Calculations on the (111) surface of SnSe2 [Pa-3] with r²SCAN+rVV10 yield a specific surface energy of 0.20 J m-2.
Calculations on Fe₄Rh₃Pd(111) [#123] with r2SCAN yield a specific surface energy of 1.98 J m-2.
Calculations on AcCoNi₂(0001) [#166] with PBEsol yield a specific surface energy of 1.34 J m-2.
Calculations on the (01-13) surface of NbV3Cr4Al4 [P-3m1] with r2SCAN yield a specific surface energy of 2.16 J m-2.